First-principles data

## Al5Zn2Hf (C2/m)
r2SCAN results
modulus of the zinc nuclear quadrupole coupling e²Qq/h: 13.6 MHz
highest zero-field quadrupole resonance frequency of the Zn nuclei: 3.74 MHz

## La2Ag3GaAl4 (P-4m2)
r2SCAN results
modulus of the gallium nuclear quadrupole coupling e²Qq/h: 24.8 MHz
highest zero-field quadrupole resonance frequency of the Ga nuclei: 12.4 MHz

## CuCoAs2O7 (P1)
r2SCAN+U results
modulus of the cobalt nuclear quadrupole coupling e²Qq/h: 98.1 MHz
highest zero-field quadrupole resonance frequency of the Co nuclei: 20.9 MHz

## LaNi2B2C (I4/mmm)
r2SCAN results
modulus of the nickel nuclear quadrupole coupling e²Qq/h: 14.1 MHz
highest zero-field quadrupole resonance frequency of the Ni nuclei: 7.04 MHz
electric field gradient Vzz at B: -1.29 ×10²¹ V/m²
asymmetry parameter η of the B EFG tensor: 0.00
modulus of the boron nuclear quadrupole coupling e²Qq/h: 1.27 MHz
highest zero-field quadrupole resonance frequency of the B nuclei: 0.634 MHz

## Ba2In3Ge2 (C2/m)
r2SCAN results
modulus of the germanium nuclear quadrupole coupling e²Qq/h: 28.1 MHz
highest zero-field quadrupole resonance frequency of the Ge nuclei: 4.55 MHz

## AlGeSe3 (P-31m)
r2SCAN+rVV10 results
modulus of the germanium nuclear quadrupole coupling e²Qq/h: 37.7 MHz
highest zero-field quadrupole resonance frequency of the Ge nuclei: 6.28 MHz
electric field gradient Vzz at Se: 27.3 ×10²¹ V/m²
asymmetry parameter η of the Se EFG tensor: 0.25

## InAuY4O (Cmcm)
r2SCAN results
modulus of the oxygen nuclear quadrupole coupling e²Qq/h: 1.62 MHz
highest zero-field quadrupole resonance frequency of the O nuclei: 0.486 MHz

## SnCoMg (Pnma)
r2SCAN results
modulus of the cobalt nuclear quadrupole coupling e²Qq/h: 23.5 MHz
highest zero-field quadrupole resonance frequency of the Co nuclei: 4.98 MHz
electric field gradient Vzz at Sn: 20.1 ×10²¹ V/m²
asymmetry parameter η of the Sn EFG tensor: 0.59

## MoSc2CaO6 (P1)
r2SCAN+U results
modulus of the molybdenum nuclear quadrupole coupling e²Qq/h: 5.86 MHz
highest zero-field quadrupole resonance frequency of the Mo nuclei: 1.71 MHz

## AlIr2Sc (P4/mmm)
r2SCAN results
modulus of the aluminum nuclear quadrupole coupling e²Qq/h: 3.50 MHz
highest zero-field quadrupole resonance frequency of the Al nuclei: 1.05 MHz

## Hf2Cu2Be15 (R-3m)
r2SCAN results
modulus of the copper nuclear quadrupole coupling e²Qq/h: 15.7 MHz
highest zero-field quadrupole resonance frequency of the Cu nuclei: 7.83 MHz

## In4Pd2CaSr (Amm2)
r2SCAN results
modulus of the calcium nuclear quadrupole coupling e²Qq/h: 2.60 MHz
highest zero-field quadrupole resonance frequency of the Ca nuclei: 0.519 MHz

## Ga2Pd9Mg (P4/mmm)
r2SCAN results
modulus of the gallium nuclear quadrupole coupling e²Qq/h: 1.72 MHz
highest zero-field quadrupole resonance frequency of the Ga nuclei: 0.861 MHz

## RhGaCoO4 (P4_122)
r2SCAN+U results
modulus of the gallium nuclear quadrupole coupling e²Qq/h: 6.44 MHz
highest zero-field quadrupole resonance frequency of the Ga nuclei: 3.27 MHz
electric field gradient Vzz at Rh: -0.89 ×10²¹ V/m²
asymmetry parameter η of the Rh EFG tensor: 0.26

## Sr2Ca8Zn (C2/m)
r2SCAN results
modulus of the zinc nuclear quadrupole coupling e²Qq/h: 10.5 MHz
highest zero-field quadrupole resonance frequency of the Zn nuclei: 2.93 MHz

## MnLiFr2O4 (Cmc2_1)
r2SCAN+U results
modulus of the manganese nuclear quadrupole coupling e²Qq/h: 5.15 MHz
highest zero-field quadrupole resonance frequency of the Mn nuclei: 1.53 MHz